DFT results

At the hybrid DFT (HSE06) level, Pt on Ge's site in alpha-quartz GeO2 in P3121 shows a lowest stable charge of -2 e.
At the rev-vdW-DF2 level, C₂H₅(ads) on PhEt/Mo(110) (PhEt coverage 1.7 nm⁻²) (1.75 nm² cell, PhEt: ethylbenzene) (remark: this method missed its lab check on clean surfaces; the search may have missed a lower arrangement of the layer; the clean surface's cell may differ in width) shows a change in adsorption energy from the clean surface (positive if weaker) of 0.17 eV.
According to hybrid DFT (HSE06), interstitial H near the interface of HfO2 on Si(001) (0.1 Å into the amorphous HfO2 from interface 2, the lower (001) face of Si against HfO2, bonded to 1 O at charge +1, bonded to 1 H at charge -1) (remark: one site in one model; the defect moves or rebonds away from this site; its depth differs with its charge; this method missed its lab check) has a transition level above valence band of Si (+1/-1) of 0.99 eV, a transition level below conduction band of Si (+1/-1) of 0.14 eV, a transition level above valence band of amorphous HfO2 (+1/-1) of 3.85 eV and a transition level below conduction band of amorphous HfO2 (+1/-1) of 1.70 eV.
According to DFT (r2SCAN), NiSi₂ (nickel disilicide) in Fm3̄m (fluorite-type structure, in shear on (001) along [110], other stresses relaxed) has a lowest phonon frequency (over a small supercell's wavevectors without the translations, negative if imaginary, at 24.5% shear strain) of 2.10 THz.